First-principles data

Q: What does r2SCAN+rVV10//rev-vdW-DF2 give for the surface reaction MoI₄* + SiI₃* ⟶ MoI₃* + SiI₄* on the Si-terminated Mo₃Si(110) slab (remark: this method puts whole depositions too far uphill)?
A: The ΔE_rxn (species adsorbed separately) is -0.32 eV.